When atomic F adsorbed on Rh(100) is calculated with rev-vdW-DF2, the shortest F-Rh distance (adsorbate F, surface Rh) is 2.10 Å.